scalar-relativistic Hartree-Fock run on Sb + I system (two neutral atoms in free space), lowest unrestricted SCF solution located (remark: unlike r2SCAN's) finished: number of unpaired electrons (nα − nβ) at r = 0.6 Å = 4
ωB97X-D3(BJ) run on gaseous SiHFI, name: fluoroiodosilyl radical finished: Hirshfeld charge q(Si) = 0.30 e, Hirshfeld charge q(H) = -0.05 e, Hirshfeld charge q(F) = -0.20 e, Hirshfeld charge q(I) = -0.06 e, unpaired spin population on silicon from Hirshfeld analysis = 0.70, unpaired spin population on hydrogen from Hirshfeld analysis = 0.08
RPBE//r2SCAN+rVV10 run on H/O/TiN(111) with a full O layer on the next-layer N sites and an H:O ratio of 1:3, H sitting on O, inhibitor layer of trimethoxy(propyl)silane (bound by Si(nPr)(OMe)3 + H* → SiC5H13O2* + CH4O), lateral cell area: 1.62 nm² (remark: r2SCAN+rVV10 missed its lab check on layers' densities and losses) finished: reaction energy per added molecule from 0 to 0.6 per nm² = 0.45 eV, reaction energy per added molecule from 0.6 to 1.2 per nm² = 0.37 eV, reaction energy per added molecule from 1.2 to 1.8 per nm² = 0.88 eV, reaction energy per added molecule from 1.8 to 2.5 per nm² = 2.04 eV
LC-ωPBE-D3(BJ)/SMD//B3LYP-D4 run on HF-promoted aqueous-phase hydrolysis of the Si-O linkage in the Si(OH)2F-OSiH3 cluster representing SiO2, 3 additional explicit water molecules, 1 M etchant, associative mechanism (remark: this method missed its lab check; the change with temperature is unreliable) finished: log10 of the Eyring rate constant per bond (s⁻¹) at 80 °C and 1 M etchant = 1.3
RPBE//rev-vdW-DF2 run on C2H2(ads) → 2 CH(ads) on Rh(111) with 4.0 preadsorbed N atoms per nm², simulation cell of 1.01 nm² in the surface plane (remark: the saddle has no imaginary mode on a rigid slab; any barrier to entering the layer is left out; DFT didn't follow the whole path) finished: transition-state level on the energy profile, with the gas-phase reactant as zero = -1.16 eV
HSE06 on r2SCAN geometries run on a-In–Ga–Zn–O with cation ratio In:Ga:Zn = 5:1:3, O atom (bonded to 4 In; 3.86 Å from the defect) at an O vacancy (charge +2; the missing O was bonded to 3 In and 1 Ga; nearest metals In at 2.3 Å, In at 2.3 Å, Ga at 2.5 Å, In at 2.6 Å and In at 3.4 Å) (remark: such values missed their lab check; a learned potential made the glass) finished: ¹⁷O QCC (C_Q) = 2.87 MHz
DD-PBE0 on HSE06 geometries run on monoclinic hafnium oxide in P21/c, (N_O + H_i) complex, q = +1, S = 1/2, 3-fold coordinated O site with a mean Hf–O distance of 2.08 Å, approximate C1 symmetry (remark: this charge is never the stable one) finished: total spin-up minus spin-down population of the H atoms = 0.04 electrons, total spin-up minus spin-down population of the Hf atoms = 0.01 electrons, total spin-up minus spin-down population of the N atoms = 0.71 electrons, total spin-up minus spin-down population of the O atoms = 0.24 electrons
r2SCAN+rVV10 run on NH2/NH-terminated β-Si3N4(0001) (6.0 NH2/nm², 6.0 NH/nm²), etch step (*N)2(*NH)SiCl + H2O(g) → (*N)2SiCl(OH)···*NH2 (H2O adding across the Si-N back bond (to *NH)), periodic slab with a lateral area of 1.50 nm² finished: vibrational zero-point correction to ΔE‡ with respect to the pre-reaction adsorption complex = -0.09 eV, ZPE correction to the transition-state energy relative to the separated reactants = -0.01 eV, ZPE correction to E_ads (before reaction) = 0.08 eV